Simulation summary

LiIrGa (P63/mmc), (11-22) surface; r²SCAN; specific surface energy: 1.31 J/m²
AgPbSbTe3 (P3m1); HSE; calculated minimum vertical gap between the valence and conduction bands: 0.74 eV
Hg5SeS4 (P3m1); r²SCAN+rVV10 (remark: with most of the surface rearranged); particle flatness (Wulff model): 1; area-weighted mean surface energy from the Wulff construction: 0.307 J/m²
Ga3SiCN3 (Pm), neutral vacancy on the nitrogen sublattice, under nitrogen-rich conditions; r²SCANh; formation enthalpy: 4.38 eV